First-principles data

[r2SCAN] Sr4Au5Zn2 (No. 10): interband ε2 (3 eV) = 6.1, interband ε2 (5 eV) = 4.4
[r2SCAN] PrB4 (No. 127): interband ε2 (3 eV) = 7.6, interband ε2 (5 eV) = 9.2
[r2SCAN] Ti2Ni2SnSb (No. 122): interband ε2 (3 eV) = 15, interband ε2 (5 eV) = 7.6
[r2SCAN] InGa2 (No. 139): interband ε2 (3 eV) = 4.5, interband ε2 (5 eV) = 0.99
[r2SCAN] CaLa6Mg5 (No. 65): interband ε2 (3 eV) = 8.4, interband ε2 (5 eV) = 4.6
[r2SCAN] Li2Pt3B (No. 212): interband ε2 (0.5 eV) = 103, interband ε2 (0.75 eV) = 59, interband ε2 (1 eV) = 46, interband ε2 (1.25 eV) = 31, interband ε2 (1.5 eV) = 29, interband ε2 (2 eV) = 18
[r2SCAN] WCo2Pt (No. 119): interband ε2 (0.5 eV) = 50, interband ε2 (0.75 eV) = 45, interband ε2 (1 eV) = 39, interband ε2 (1.25 eV) = 36, interband ε2 (1.5 eV) = 34, interband ε2 (2 eV) = 28
[r2SCAN+rVV10] SrPtSb (No. 194): interband ε2 (0.5 eV) = 11, interband ε2 (0.75 eV) = 5.2, interband ε2 (1 eV) = 6.6, interband ε2 (1.25 eV) = 22, interband ε2 (1.5 eV) = 15, interband ε2 (2 eV) = 6.1
[r2SCAN] La2Ni4Ga3Sn (No. 115): interband ε2 (0.5 eV) = 88, interband ε2 (0.75 eV) = 58, interband ε2 (1 eV) = 38, interband ε2 (1.25 eV) = 22, interband ε2 (1.5 eV) = 20, interband ε2 (2 eV) = 15
[r2SCAN] La6In5Sb (No. 71): interband ε2 (3 eV) = 11, interband ε2 (5 eV) = 7.1
[r2SCAN] Sc2MgZn8 (Immm): interband ε2 (3 eV) = 15, interband ε2 (5 eV) = 6.4
[r2SCAN] BaPd3In5 (No. 63): interband ε2 (0.5 eV) = 89, interband ε2 (0.75 eV) = 63, interband ε2 (1 eV) = 51, interband ε2 (1.25 eV) = 26, interband ε2 (1.5 eV) = 17, interband ε2 (2 eV) = 10
[r2SCAN] FeCoRh (No. 107): interband ε2 (3 eV) = 23, interband ε2 (5 eV) = 6.3
[r2SCAN] MgZrTi2 (No. 99): interband ε2 (3 eV) = 14, interband ε2 (5 eV) = 6.7
[r2SCAN] MgRh4Zn2Sn (No. 123): interband ε2 (3 eV) = 11, interband ε2 (5 eV) = 4.9
[r2SCAN] Pd6Au2Sb (No. 12): interband ε2 (3 eV) = 9.7, interband ε2 (5 eV) = 5.8
[r2SCAN+rVV10] Sr3In4Bi4 (Immm): interband ε2 (3 eV) = 16, interband ε2 (5 eV) = 5.3
[r2SCAN] Mg4Ag2Ga3 (C2/m): interband ε2 (3 eV) = 8.3, interband ε2 (5 eV) = 2.1
[r2SCAN] Zn3Al2 (R-3m): interband ε2 (3 eV) = 11, interband ε2 (5 eV) = 1.7
[r2SCAN] ScPd4Al3 (R-3m): interband ε2 (3 eV) = 8.5, interband ε2 (5 eV) = 7.2
[r2SCAN] CaMg8Cu4 (No. 139): interband ε2 (0.5 eV) = 131, interband ε2 (0.75 eV) = 66, interband ε2 (1 eV) = 41, interband ε2 (1.25 eV) = 20, interband ε2 (1.5 eV) = 14, interband ε2 (2 eV) = 9.5
[r2SCAN] Ni3InTe2 (No. 139): interband ε2 (0.5 eV) = 57, interband ε2 (0.75 eV) = 32, interband ε2 (1 eV) = 24, interband ε2 (1.25 eV) = 20, interband ε2 (1.5 eV) = 16, interband ε2 (2 eV) = 19
[r2SCAN] YScCu10 (No. 47): interband ε2 (3 eV) = 9.9, interband ε2 (5 eV) = 5.5
[r2SCAN] Y6MgIn5 (No. 65): interband ε2 (0.5 eV) = 15, interband ε2 (0.75 eV) = 15, interband ε2 (1 eV) = 27, interband ε2 (1.25 eV) = 38, interband ε2 (1.5 eV) = 38, interband ε2 (2 eV) = 24